PBEsol gives In2Ga3AlN6 [P3m1] a cell volume per atom of 12.5 A^3/atom.
PBEsol predicts that RuCo5 [Amm2] (+3% biaxial strain in the (100) plane) has a cell volume per atom of 11.3 A^3/atom.